Calculations on Ca2Cu3AuGa4 [P-4m2] with r²SCAN yield a size of the Au NMR quadrupolar coupling C_Q of 19.2 MHz and a highest ν_NQR(Au) of 9.62 MHz.

With r²SCAN, we obtain for Ga₇AuSr₂ [P4̄m2, No. 115] a size of the Au NMR quadrupolar coupling C_Q of 169 MHz and a highest ν_NQR(Au) of 84.5 MHz.

With r²SCAN, we obtain for Ba3Au4Al4 [I-43m] a size of the Au NMR quadrupolar coupling C_Q of 307 MHz and a highest ν_NQR(Au) of 154 MHz.

Calculations on Zn₂Au₂Pd [R3̄m, No. 166] with r²SCAN yield a size of the Au NMR quadrupolar coupling C_Q of 11.0 MHz and a highest ν_NQR(Au) of 5.48 MHz.

With r²SCAN, we obtain for IrIn₂O₆ [Pnnm, No. 58] a size of the Ir NMR quadrupolar coupling C_Q of 436 MHz and a highest ν_NQR(Ir) of 218 MHz.

Calculations on HgCeRbSe₃ [Cmcm, No. 63] with r²SCAN+rVV10 yield a size of the Hg NMR quadrupolar coupling C_Q of 181 MHz and a highest ν_NQR(Hg) of 91.5 MHz.

With r²SCAN, we obtain for AuPdTi₃ [I4mm, No. 107] a size of the Au NMR quadrupolar coupling C_Q of 318 MHz and a highest ν_NQR(Au) of 159 MHz.

With r²SCAN, we obtain for Ga₂Ir₂Ba [I4/mmm, No. 139] a size of the Ir NMR quadrupolar coupling C_Q of 489 MHz and a highest ν_NQR(Ir) of 244 MHz.

Calculations on Al₁₀Ir₂La [Cmcm, No. 63] with r²SCAN yield a size of the Ir NMR quadrupolar coupling C_Q of 102 MHz and a highest ν_NQR(Ir) of 53.3 MHz.

With r²SCAN, we obtain for NaHgIn [P-6m2] a size of the Hg NMR quadrupolar coupling C_Q of 321 MHz and a highest ν_NQR(Hg) of 161 MHz.

With r²SCAN+U+rVV10, we obtain for CuAuF5 [C2/c] a size of the Au NMR quadrupolar coupling C_Q of 351 MHz and a highest ν_NQR(Au) of 178 MHz.

With r²SCAN, we obtain for OsCoKP₂ [I4̄m2, No. 119] a size of the Co NMR quadrupolar coupling C_Q of 4.67 MHz, a highest ν_NQR(Co) of 1.00 MHz, a V_zz(Os) of 18.8 ×10²¹ V/m², an asymmetry parameter η of the Os EFG tensor of 0.00, a size of the Os NMR quadrupolar coupling C_Q of 390 MHz and a highest ν_NQR(Os) of 195 MHz.

With r²SCAN, we obtain for Cu2HgSnS4 [I-42m] a size of the Hg NMR quadrupolar coupling C_Q of 22.9 MHz and a highest ν_NQR(Hg) of 11.4 MHz.

Calculations on SnAuLa₃Se₇ [P6₃, No. 173] with r²SCAN+rVV10 yield a size of the Au NMR quadrupolar coupling C_Q of 478 MHz and a highest ν_NQR(Au) of 239 MHz.

With r²SCAN+rVV10, we obtain for BiGaCa₂Sb [Pmmn, No. 59] a size of the Bi NMR quadrupolar coupling C_Q of 527 MHz, a highest ν_NQR(Bi) of 87.7 MHz, a V_zz(Sb) of 28.3 ×10²¹ V/m², an asymmetry parameter η of the Sb EFG tensor of 0.18, a size of the Sb NMR quadrupolar coupling C_Q of 371 MHz and a highest ν_NQR(Sb) of 111 MHz.

Calculations on La2IrB10 [Pbam] with r²SCAN yield a size of the Ir NMR quadrupolar coupling C_Q of 111 MHz and a highest ν_NQR(Ir) of 58.3 MHz.

Calculations on IrNiGe₂ [Pmn2₁, No. 31] with r²SCAN yield a size of the Ir NMR quadrupolar coupling C_Q of 285 MHz and a highest ν_NQR(Ir) of 143 MHz.

With r²SCAN, we obtain for NiAuBi2 [P-3m1] a size of the Au NMR quadrupolar coupling C_Q of 245 MHz and a highest ν_NQR(Au) of 122 MHz.

Calculations on AuPt₃Pd [C2/m, No. 12] with r²SCAN yield a size of the Au NMR quadrupolar coupling C_Q of 72.3 MHz and a highest ν_NQR(Au) of 36.3 MHz.

With r²SCAN+rVV10, we obtain for C₁₉H₁₀AuClF₄NPS [P1̄, No. 2] a size of the Au NMR quadrupolar coupling C_Q of 818 MHz and a highest ν_NQR(Au) of 409 MHz.

With r²SCAN, we obtain for MgIr2In2 [Immm] a size of the Ir NMR quadrupolar coupling C_Q of 545 MHz and a highest ν_NQR(Ir) of 275 MHz.

With r²SCAN, we obtain for Sr2Au2In3 [C2/m] a size of the Au NMR quadrupolar coupling C_Q of 142 MHz and a highest ν_NQR(Au) of 74.6 MHz.

With r²SCAN+rVV10, we obtain for ULi₂Cs₂S₄ [C2/m, No. 12] a size of the Li NMR quadrupolar coupling C_Q of 0.054 MHz and a highest ν_NQR(Li) of 0.031 MHz.

With r²SCAN, we obtain for HgCaLi₂Cl₆ [R3, No. 146] a size of the Hg NMR quadrupolar coupling C_Q of 60.2 MHz and a highest ν_NQR(Hg) of 30.1 MHz.

With r²SCAN, we obtain for ZnAuNb₃ [P2₁3, No. 198] a size of the Au NMR quadrupolar coupling C_Q of 166 MHz and a highest ν_NQR(Au) of 82.9 MHz.

Calculations on AlAuZr₂ [P4/mmm, No. 123] with r²SCAN yield a size of the Au NMR quadrupolar coupling C_Q of 181 MHz and a highest ν_NQR(Au) of 90.7 MHz.

With r²SCAN, we obtain for CdAuEu [Pnma, No. 62] a size of the Au NMR quadrupolar coupling C_Q of 283 MHz and a highest ν_NQR(Au) of 154 MHz.

With r²SCAN, we obtain for GaAuCuMg₃Y₃ [P6̄, No. 174] a size of the Au NMR quadrupolar coupling C_Q of 322 MHz and a highest ν_NQR(Au) of 161 MHz.

With r²SCAN, we obtain for AuRu₂Y₄ [R3̄m, No. 166] a size of the Au NMR quadrupolar coupling C_Q of 11.3 MHz and a highest ν_NQR(Au) of 5.64 MHz.

Calculations on Tl₂IrNaH₆ [P3̄m1, No. 164] with r²SCAN yield a size of the Ir NMR quadrupolar coupling C_Q of 127 MHz and a highest ν_NQR(Ir) of 63.6 MHz.

With r²SCAN, we obtain for Cs2OsO2F4 [I4/mmm] a size of the Os NMR quadrupolar coupling C_Q of 977 MHz and a highest ν_NQR(Os) of 489 MHz.

Calculations on RbHgBrF2 [P21/m] with r²SCAN+rVV10 yield a size of the Hg NMR quadrupolar coupling C_Q of 250 MHz and a highest ν_NQR(Hg) of 141 MHz.